{"compound": "Hf2V3Ru", "space_group": "P6_3/mmc", "method": "DFT-r2SCAN", "reflectivity (450 nm) [%]": 57, "reflectivity (550 nm) [%]": 59, "reflectivity (633 nm) [%]": 63, "reflectivity (650 nm) [%]": 64}
{"compound": "Fe6Zn2B", "space_group": "Fm-3m", "method": "DFT-r2SCAN", "shortest Fe–B distance [Å]": 1.98, "shortest Fe–Zn distance [Å]": 2.65}
{"compound": "PtAg2Zn3", "space_group": "Cmmm", "method": "DFT-r2SCAN", "⟨V_Bader⟩(Pt) [Å3]": 19.9, "⟨V_Bader⟩(Ag) [Å3]": 17.4, "⟨V_Bader⟩(Zn) [Å3]": 12.0}
{"compound": "La5Cu4GaAl15", "space_group": "I4mm", "method": "DFT-r2SCAN", "lightness in the CIE L*a*b* color space": 81, "CIELAB a*": 1, "CIE b*": 1, "C*ab": 2}